{"formula": "(100) BaV₄O₉ surface", "sg": "P2/c", "case": "a half layer of Ba termination above O", "xc": "r2SCAN+U", "γ_surf [J/m2]": 0.54}
{"formula": "(103) Ba₆Bi₃O₂ surface", "sg": "I4/mmm", "case": "Bi termination above 2 Ba", "xc": "r2SCAN+rVV10", "γ_surf [J/m2]": 0.59}
{"formula": "(100) Sm₂Cr₂C₃ surface", "sg": "C2/m", "case": "a half layer of C termination above Sm", "xc": "r2SCAN", "γ_surf [J/m2]": 1.91}
{"formula": "(100) Ti₂In₅ surface", "sg": "P4/mbm", "case": "a half layer of In termination above In and Ti", "xc": "r2SCAN", "γ_surf [J/m2]": 1.03}